DFT results

Q: What does r²SCAN+SOC give for CuTa5 (space group P4/mmm) (remark: doubtful: it includes the strain energy of another functional's geometry)?
A: The formation energy is 0.06 eV/atom.

Q: What does SCAN+rVV10 give for CoTa2 (space group I4/mcm)?
A: The formation energy is -0.21 eV/atom.

Task: estimate the PET-OMat-S (machine-learned potential) result for Co4IrPtTi2 (space group P4/mmm) (1/1 superlattice).
Answer: formation energy -0.48 eV/atom

Task: estimate the r2SCAN result for Al4LuNi2Sc (space group Amm2) (1/1 superlattice).
Answer: formation energy -0.69 eV/atom

Task: estimate the r2SCAN result for CaIrPtSi2 (space group P4/nmm).
Answer: formation energy -1.03 eV/atom

Q: What does r2SCAN give for ordered PbMgSnTe1.5Se1.5 (space group Pm) (1/1 superlattice) (remark: doubtful: it includes the strain energy of another functional's geometry)?
A: The formation energy is -0.65 eV/atom.

Task: estimate the LDA result for PtSn4-type IrSn4 (remark: doubtful: it includes the strain energy of another functional's geometry).
Answer: formation energy -0.25 eV/atom

Q: What does SevenNet-l3i5 (machine-learned potential) give for AlCo2Si2 (space group P-3m1)?
A: The formation energy is -0.57 eV/atom.

Task: estimate the PBEsol result for L12 TaRh3 (space group Pm-3m).
Answer: formation energy -0.62 eV/atom

Task: estimate the PBEsol result for CuPdSe2Te2 (space group P2/m) (3/3 superlattice).
Answer: formation energy -0.18 eV/atom

Task: estimate the HSE06 result for ordered TiNiSi0.5Ge0.5 (space group P21/m) (2/2 superlattice).
Answer: formation energy -0.81 eV/atom

Q: What does WC give for Au3Pt (space group R-3m) (remark: doubtful: it includes the strain energy of another functional's geometry)?
A: The formation energy is 0.02 eV/atom.

Task: estimate the PBEsol result for C2MoTa (space group P-6m2) (2/2 superlattice).
Answer: formation energy -0.23 eV/atom

Task: estimate the PET-OMAD-S (machine-learned potential) result for HfNbCSe (space group P-6m2).
Answer: formation energy -1.02 eV/atom

Task: estimate the PBEsol result for FeCoRuGe (space group R-3m) (2 + 2 superlattice).
Answer: formation energy -0.14 eV/atom

Task: estimate the HSE06 result for CoPd3 (space group P63/mmc) (remark: doubtful: it includes the strain energy of another functional's geometry).
Answer: formation energy -0.15 eV/atom

Q: What does RPA@r²SCAN give for BNi2 (space group P63/mmc)?
A: The formation energy is -0.03 eV/atom.
In the lab, BNi2 (tetragonal, I4/mcm) shows a formation enthalpy of -63.8 kJ/mol (298 K).

Task: estimate the LDA result for ordered GaTe0.25Se0.25S0.5 (space group P3m1) (1/1 superlattice) (remark: doubtful: it includes the strain energy of another functional's geometry).
Answer: formation energy -0.53 eV/atom

Task: estimate the HSE06 result for Cu5InPbPt5 (space group Pmmm) (1/1 superlattice) (remark: doubtful: it includes the strain energy of another functional's geometry).
Answer: formation energy -0.28 eV/atom

Q: What does PBEsol give for CdSiTi2 (space group R-3m)?
A: The formation energy is -0.12 eV/atom.

Task: estimate the SOGGA result for SrNi2Ge (space group R-3m) (remark: doubtful: it includes the strain energy of another functional's geometry).
Answer: formation energy -0.42 eV/atom

Q: What does WC give for Hf4SnZn (space group P4/mmm) (1/1 superlattice) (remark: doubtful: it includes the strain energy of another functional's geometry)?
A: The formation energy is -0.21 eV/atom.

Task: estimate the r2SCAN result for AsCdPPb (space group I212121) (1/1 superlattice).
Answer: formation energy -0.02 eV/atom

Q: What does r2SCAN give for KO3Ru (space group Pm-3m)?
A: The formation energy is -1.35 eV/atom.